DFT results

Compound & Symmetry & Method & R at λ = 450 nm [%] & R at λ = 550 nm [%] & R at λ = 633 nm [%] & R at λ = 650 nm [%] \\
\hline
NdTe & Fm-3m & r2SCAN+rVV10 & 13 & 15 & 39 & 48 \\
LaMnNi2 & R-3m & DFT-r2SCAN & 54 & 56 & 57 & 58 \\
Zr4CN & I41md & DFT-r2SCAN & 38 & 40 & 44 & 44 \\
NiSiAsP2 & Cm & DFT-r2SCAN & 44 & 46 & 43 & 42 \\
Mg2NiIr & Fm-3m & DFT-r2SCAN & 55 & 59 & 66 & 67 \\
Au4GaBi & C2/m & DFT-r2SCAN & 65 & 66 & 69 & 70 \\
TaSiAs & P4/nmm & DFT-r2SCAN & 51 & 48 & 47 & 47 \\
YPt2Ge2 & P4/nmm & DFT-r2SCAN & 40 & 44 & 56 & 56 \\
CeIrSi3 & I4mm & DFT-r2SCAN & 48 & 52 & 56 & 55 \\
ThSb & Fm-3m & r2SCAN+rVV10 & 39 & 30 & 25 & 24 \\
Sc2Ni5B4 & C2 & DFT-r2SCAN & 45 & 52 & 55 & 55 \\
Sc3TiRh4 & P4/mmm & DFT-r2SCAN & 37 & 41 & 50 & 52 \\